- cubic diamond (carbon), substitutional S dopant (S_C), q = +1, 1 unpaired spin, defect density 1e20 cm⁻³, RTA at 300 K without phonon-carrier scattering: r2SCAN + T-matrix and Boltzmann transport (remark: this method missed its lab check on dopants that give free carriers; leaves out scattering by the defect's spin or reorientation) phonon frequency (below which 50% of the heat is carried) 5.4 THz, phonon mean free path (below which 50% of the heat is carried) 1300 nm
- diamond cubic Si (Fd-3m), Al on Si's site next to Au on Si's site, net spin 1 μB at charge +1 and 2 μB at charge 0: DD-r2SCAN (remark: the spin is unsure) mass-weighted displacement ΔQ between the charge states (+1/0) 1.48 amu^½ Å, largest displacement of an atom between the charge states (+1/0) 0.07 Å
- cristobalite-like germanium diselenide (I-42d, No. 122), W-on-Ge substitution (W_Ge), dopant-favourable growth limit, (Δμ_W, Δμ_Ge) = (-1.83, -0.9) eV with respect to the elements: r2SCAN+rVV10 with HSE06 band edges (remark: an unsure finite-size correction; not checked against measurements) formation energy with Fermi level at valence band top (charge -4) 10.70 eV
- gaseous AuBr3⁺, doublet, rearranged, cation of: gold tribromide: ωB97X-D3(BJ) zero-point energy 0.058 eV
- H2S adsorbed on hydroxylated α-Al2O3(0001), with 15.3 bridging OH per nm², coverage 0.73 per nm², intact: RPA+rSE@PBEsol//r2SCAN+rVV10 (remark: not checked against measurements) adsorption energy (negative if bound) -0.37 eV
- thermal atomic layer deposition of Ir on Ir(211) from Ir(CH2CHCH2)3 and H2, with Ir(CH2CHCH2)3 dosed first, doses: 10 Pa for 2 s then 100 Pa for 10 s, with 5 s purges: a mean-field microkinetic model on RPBE//rev-vdW-DF2 (worse than guessing on published processes) (remark: this model missed its lab check; every site acts as a step edge in the model; the precursor already loosens a ligand as it lands; the model has no sink for the precursor's carbon, so any that stays limits growth; self-limited growth) net Ir growth per cycle (100 °C) 0.64 atoms/nm²
- gaseous BH2(CO), name: carbonyldihydridoboron: ωB97X-D3(BJ) zero-point energy 0.743 eV, lowest harmonic wavenumber 349 cm-1, highest harmonic wavenumber 2739 cm-1
- zinc-blende aluminum phosphide (F-43m, No. 216), Si-on-P substitution (Si_P): DFT (r2SCAN) distance from the Si atom to its nearest neighbour, Al (charge 0) 2.39 Å, displacement of the Si atom from the lattice site (charge 0) 0.08 Å
- rock salt GaN with Mg on 33.3% of the cation sites and Ta on 16.7% of the cation sites, stress-free, one quasi-random Ga24Mg16Ta8N48 cell: r2SCAN+rVV10 effective coordination number of N 5.7, mean bond length of N 2.132 Å
- gas-phase reaction ZnMe(iBu) → ZnMe + iBu: PBE0-D3(BJ) (remark: the same calculation in ωB97M-V missed its lab check) bond dissociation enthalpy at 298 K 277.2 kJ/mol, reaction entropy at 298 K and 1 bar 167 J/(mol K)
- Cl atom adsorbed on the Al-terminated Al3Ta(110) surface: r2SCAN+rVV10//rev-vdW-DF2 (remark: the same calculation in rev-vdW-DF2 missed its lab check on binding energies) harmonic free energy of adsorption at 10 Pa (200 °C) -2.94 eV, harmonic free energy of adsorption at 10 Pa (300 °C) -2.74 eV, harmonic free energy of adsorption at 10 Pa (400 °C) -2.54 eV
- formation of CHF2⁻ and Br from the weakly bound fragment complex CHF2Br⁻ in the gas phase: ωB97M-V//ωB97X-D3(BJ) (remark: not checked against measurements) dissociation energy at 0 K 2.97 eV